| crystal | space group | case | method | remark | result |
|---|---|---|---|---|---|
| 2H-aluminum nitride | - | B-N pair (B_Al–N_i), charge +2, spin 1/2, about Cs symmetry, nucleus: B with 3 N at 1.45 to 1.47 Å, part of the defect, 1.45 Å from the atom with the most spin | r2SCAN on HSE06 geometries | in a test radical the isotropic part was over 25% off the all-electron value | isotropic ¹¹B hyperfine coupling a -24.0 MHz; axial ¹¹B hyperfine coupling b (A∥ = a + 2b) 2.19 MHz |
| amorphous Ga-Zn oxide (Ga:Zn = 2:1) | - | Ga atom (bonded to 4 O; 2.51 Å from the defect) at interstitial H (charge -1; as a hydroxyl; nearest metals Ga at 2.5 Å, Zn at 2.5 Å, Ga at 2.5 Å, Ga at 2.7 Å and Ga at 2.8 Å) | DFT-r2SCAN | such values missed their lab check; a learned potential made the glass; metals trap two of the electrons | quadrupole coupling C_Q of ⁷¹Ga -9.5 MHz; field-gradient asymmetry η 0.62 |
| cubic ordered In0.25Al0.75As | #215 | Si interstitial (Si_i), an ordered alloy | DFT-HSE06 | a charge may not be stable; a lower state may be missing; this method missed its lab check | transition level above valence band (0/-2) 1.92 eV; transition level below conduction band (0/-2) 0.23 eV |
| monoclinic Hf0.5Zr0.5O2 (P21/c) alloyed with Ti at 12.5% of the metal sites | - | clamped to the polar phase's (111) plane at +2% biaxial strain, in its own lowest orientation, one quasi-random Hf14Zr14Ti4O64 cell | HSE06 on r2SCAN+rVV10 geometries | not checked against measurements | calculated band gap (counting any defect levels) 4.76 eV |
| Ir(100) with adsorbed O2 | - | - | optB88-vdW//rev-vdW-DF2 | the same calculation in rev-vdW-DF2 missed its lab check | adsorption energy (negative if bound) -2.02 eV; formation energy (against H2O(g) and H2(g)) 2.75 eV |
| a-In–Ga–Zn–O with cation ratio In:Ga:Zn = 5:1:6 | - | In atom (bonded to 5 O at 2.08 to 2.15 Å), defect-free, quenched sample 5 | LAK on r2SCAN geometries | such values missed their lab check, which had only other elements; a learned potential made the glass | quadrupole coupling C_Q of ¹¹⁵In 243 MHz |
| orthorhombic zirconium disilicide | #63 | bound He–vacancy pair, with the vacancy on the Zr site,, He next to 10 Si, including the vacancy's formation, He taken from He gas, removed Zr referred to the pure element | r2SCAN+rVV10 on rescaled r2SCAN geometries | not checked against measurements | solution energy (without zero-point energy) 4.50 eV; solution energy (with zero-point energy from r2SCAN) 4.58 eV |
| zinc-blende gallium antimonide | #216 | missing Ga atom (v_Ga), net spin 1 μB at charge -2 and 0 μB at charge -3 | DFT-HSE06 | such values missed their lab check | relaxation energy (charge -2, from the geometry of charge -3) 0.06 eV; Huang Rhys factor (charge -2, from the geometry of charge -3) 6.3; effective phonon energy (charge -2, along the -2/-3 configuration coordinate) 9 meV; relaxation energy (charge -3, from the geometry of charge -2) 0.08 eV; Huang Rhys factor (charge -3, from the geometry of charge -2) 7.8; effective phonon energy (charge -3, along the -2/-3 configuration coordinate) 10 meV |
| clean Pt(111) | - | reaction B2H6 → H* + B2H5* (dissociative adsorption), 1.07 nm² cell | RPBE//r2SCAN+rVV10 | not checked against measurements; its electronic state is in doubt; other bonds change too | reaction energy (from the separated reactants to the product) -0.84 eV |
| F-decorated regular Ge-Ge bond near the Ge(001)/nitrided GeO2 interface | - | 1.1 Å into the Ge from interface 2 | DFT-r2SCAN | one site in one model; not checked against measurements | binding energy (positive if bound) relative to interstitial F 7.0 Å into the Ge (Fermi level at the VBM of Ge) 0.83 eV; binding energy (positive if bound) relative to interstitial F 7.0 Å into the Ge (Fermi level at mid-gap of Ge) 0.56 eV |
| low quartz (silica) | - | C-Cu pair (C_Si–Cu_i), charge 0, C1 symmetry, local vibrational mode: the 2nd highest of 3, mainly a stretch of O-C | DFT-r2SCAN | its lab check passed, but had no case like this | harmonic wavenumber 1403 cm-1; harmonic wavenumber (¹³C in place of ¹²C at the defect's C) 1377 cm-1; harmonic wavenumber (¹⁸O in place of ¹⁶O at an O 1.29 Å from the defect's C) 1370 cm-1 |
| Si3H8* → SiH3SiHSiH3* + H* on O-precovered, Si-terminated Mo3Si(110) (17.0 O/nm²) | - | 1.35 nm² cell | harmonic transition-state theory on optB88-vdW//rev-vdW-DF2 | the same calculation in rev-vdW-DF2 missed its lab check on clean surfaces' barriers; the layer has a lower arrangement that the search missed; the saddle has no imaginary mode on a rigid slab; the surface itself rearranges; counts from the reactant's rearranged layer; the top may be too high, as its layer is in a higher form than the reactant's; the search may have missed a lower arrangement of the layer; may include a further rebuilding of the surface; may be too fast, as any rise to the separated fragments isn't counted | log10 of the reaction probability per collision from the gas (300 °C, if the layer doesn't block it) -11.4 |
| hydroxylated (-111) surface of monoclinic HfO2 with 2.3 terminal and 2.3 bridging OH groups per nm² | - | O atom (in C9H21HfO3; bonded to C and Hf) of the adsorbed product of the step O-H* + Hf(OiPr)4 → O-Hf(OiPr)3* + iPrOH, coverage 0.76 per nm² | r2SCAN ΔSCF on r2SCAN+rVV10 geometries | not checked against measurements; the product may have lower forms | core-level O 1s binding-energy shift (relative to O bonded to C and Hf in gaseous Hf(OiPr)4) -0.03 eV |
| self-diffusion in bulk Mo | - | - | RPBE | the same calculation in r2SCAN missed its lab check | migration barrier of the Mo self-interstitial 0.06 eV |
| As_Ga near the Al2O3/cation-terminated In0.5Ga0.5As(001) interface | - | 6.5 Å into the In0.5Ga0.5As from interface 1, the upper cation-terminated (001) face of In0.5Ga0.5As against Al2O3, at a site bonded to 4 As | DFT-HSE06 | one site in one model | net spin moment (charge state 0) 0.00 μB; length of the As atom's shortest bond, to As (charge state 0) 2.517 Å; intrinsic atomic orbital (IAO) charge of the As atom (charge state 0) 0.21 e |
| Rh substituting for one Pd atom at a depth of 4.5 Å in Pd(111) | - | - | BEEF-vdW on rescaled rev-vdW-DF2 geometries | the same calculation in rev-vdW-DF2 missed its lab check on pure metals | substitution energy (Rh taken from solid Rh, Pd returned to solid Pd) 0.29 eV |